Crystal	Space group	System	Functional	Remark	Result
LiH3N3C3Se3Cl	R3m	at 2 GPa	PET-OMat-S+D3(BJ) (machine-learned potential)	-	volume 16.0 Å³ per atom
Fe₂Au₃Ge	P6₃/mmc	-	r2SCAN	-	density of states within about 0.4 eV of the Fermi level 0.664 states/eV per atom; spin polarisation near the Fermi level -62.52 %; largest spin moment on one atom 3.284 μB
AlH₂Br	C2/m	-	PET-OMAD-S+D3(BJ) (machine-learned potential)	doubtful: it relaxed to a cell whose proportions differ from the given one's by over 8%	volume 18.1 Å³ per atom
MgGa₂Se₃Te	P1	P1 atomic arrangement with 42% mixed pairs	r2SCAN	-	hole mass (harmonic mean over directions) 0.462 m_e; energy relative to the P1 order with 50% unlike pairs 3.995 meV/atom